First-principles data

Mg3W2O8(O2) (C2/c) | r2SCAN+U | calculated band gap 1.67 eV
Mg22 O27 Ti6 (Cmmm) | HSE06 hybrid DFT | calculated band gap 0.00 eV